Crystal; Symmetry; Case; Functional; Remark; Magnetic moment per atom [Bohr magnetons per atom]
trigonal BaFeO₆Sb; #149; antiferromagnetic order between adjacent (10-11) planes; r2SCAN; -; 0.00
FePd2Cu; I4/mmm; spins parallel; PBEsol; -; 0.93
orthorhombic CuF₂; #64; -; LDA; not the ground state; 0.20
B2 MnPd; -; -3% biaxial strain in (111), no Poisson relaxation; HSE06; not the ground state; 2.42
Sc3CoRh2Pt6; C2/m; -1.2% biaxial strain in the (001) plane; r2SCAN; -; 0.23
tetragonal FeSi₂Ti₂; #127; +1.5% biaxial strain in (100), no Poisson relaxation; BEEF-vdW; -; 0.19
cubic H₆LiNa₂V; #225; -; LDA (VWN); -; 0.20
Ag5Co2S4Br; I4mm; on the lattice of Na5Co2S4Br; PBEsol; -; 0.00